At the PBEsol+SOC level, a (001) slab of tetragonal Co4FeNi4 (I4/mmm) (5.2 Å film) shows a DOS within ~0.2 eV of EF of 1.484 states/eV per atom, a largest atomic spin magnetic moment of 3.012 Bohr magnetons and a largest magnitude of the atomic orbital moment μL of 0.102 Bohr magnetons.
According to DFT-r2SCAN, the point defect Au(Mg) (14-fold site) in tetragonal Ag4AlMg3 (I4/mmm) (16.7% Au) has a DOS within ~0.4 eV of EF of 0.257 states/eV per atom.
At the DFT-PBEsol level, a (100) slab of monoclinic Pt3Ti2Zn (C2/m) (4.1 Å film) shows an E_vac − EF of 4.22 eV.
At the DFT-r2SCAN level, the neutral point defect v(Nb) (12-fold site) in tetragonal Nb3Ru4V (P4/mmm) (32-atom cell) shows an average outward displacement of the defect's nearest neighbors of -0.013 Å and a largest displacement of a host atom of 0.155 Å.
At the r2SCAN+SOC level, the neutral point defect V(Cu) (site 1 of 5) in orthorhombic Cu10InLa (Pmmm) (24-atom cell, from the pure elements) shows an E_f of 0.69 eV.
According to DFT-PBEsol, a vanadium-for-Ge substitution in orthorhombic GeN2Zn (Pna21) (1 in 8) has a total magnetic moment per cell of 0.974 Bohr magnetons and a largest atomic spin magnetic moment of 0.734 Bohr magnetons.
According to DFT-r2SCAN, the point defect In(Au) in cubic AuNi4S8 (F-43m) (1 in 4) has a substitution energy of -0.78 eV.
According to DFT-HSE06, a (11-20)-oriented slab of Au4MgYZn2 (about 9 Å thick, with Cu for the outermost Au) has a calculated band gap of 0.00 eV.
According to vdW-DF-cx, the point defect Ni(Ir) in tetragonal ordered Sr0.5Ca0.5IrSi (P4mm) (1 in 8) has a DOS within ~0.4 eV of EF of 0.499 states/eV per atom.
According to DFT-r2SCAN, the point defect Sn(In) in hexagonal CoInNi2Sb (P-6m2) (1 in 6) (remark: doubtful) has a total magnetic moment per cell of 4.726 Bohr magnetons.
According to WC, monoclinic CaNbO6Sr2 (P21/c) has a DOS within ~0.4 eV of EF of 0.965 states/eV per atom.
At the r2SCAN+SOC level, the point defect In(Pd) (next to 4 Al and 8 Pd) in tetragonal AlPd6Ta (P4/mmm) (1 in 24) shows a substitution energy of 0.86 eV.